Task: estimate the HISS result for Mg2Pb4TeSSe4 (C2/m, monoclinic).
Answer: calculated band gap 1.09 eV

Q: What does hybrid DFT (HSE06) give for KLi2Ag2NBr2 (R-3m, rhombohedral)?
A: The calculated band gap is 1.55 eV.

Task: estimate the LDA (VWN) result for Hf2TiRh3Ni2B (Amm2, orthorhombic).
Answer: calculated band gap 0.00 eV

Task: estimate the M05-2X result for MgHg7SSe7 (P3m1).
Answer: calculated band gap 2.52 eV